First-principles data

We ran DFT-LDA on Li2ScTa intermetallic (Pmm2, No. 25) and found that its E_f is 0.4 eV atom⁻¹. When In substituting for Ga in Ga2Al3 (C2/m) (1 in 12) is calculated with DFT (PBE), the ΔE_sub is 0.5 eV.